We ran HSE06//r²SCAN+rVV10 on initially bare Ge(100), with buckled dimers (p(2×2)), after adsorbing 6.3 I per nm² (1.28 nm² cell) (remark: r2SCAN+rVV10 missed its lab check on level shifts) and found that its highest occupied level of the slab's upper half (relative to vacuum) is -5.78 eV and its lowest unoccupied level of the slab's upper half (relative to vacuum) is -4.23 eV.